As dangling bond (back-bonded to two Ga and one Al) near the Al<sub>2</sub>O<sub>3</sub>/As-terminated GaAs(001) interface, 1.0 Å into the GaAs from interface 2, the lower As-terminated (001) face of GaAs against Al2O3, total charge 0, reaction: As-H + HF → As-F + H2; HISS (remark: one path at one site in one model; an end point may not be fully relaxed; not checked against measurements); ΔE of reaction, isolated reactants to isolated products -0.30 eV
C adatom with one dangling bond and three Si back-bonds, positioned over a second-layer C, near the 4H-SiC/SiO<sub>2</sub> interface on the polar faces, 0.5 Å into the amorphous SiO2 from interface 1, the Si face, (0001), of 4H-SiC against SiO2, total charge 0, reaction: C• + HF → C-F + H; HISS (remark: one path at one site in one model; an end point may not be fully relaxed; not checked against measurements); ΔE of reaction, isolated reactants to isolated products 1.19 eV
SiO<sub>2</sub> on a Si(001) substrate (model #3), Si dangling bond (backed by three Si, a centre of the Pb family) near the interface, 0.9 Å into the Si from interface 1, total charge 0, reaction: Si• + H2 → Si-H + H; HISS (remark: one path at one site in one model; the same calculation in HSE06 missed its lab check); ΔE of reaction, isolated reactants to isolated products 1.02 eV